Calculated properties

Within transition-state theory on ωB97M-V//r2SCAN+rVV10, tetrakis(ethylmethylamido)hafnium adsorbed on a full inhibitor layer of butylphosphonic acid (bound by BuPO3H2 + OH* → PC4H10O3* + H2O; 3.4 per nm²) on non-crystalline SiO2 with 4.1 surface OH groups per square nanometer (cell footprint 1.45 nm², gas pressure set to 10 Pa) (remark: not checked against measurements; one patch of a glass that a learned potential made; the slab has a lower form; with estimated vibrations) is found to have a log10 of the equilibrium fractional coverage by the intact molecule, ignoring reactions (250 °C) of -6.7.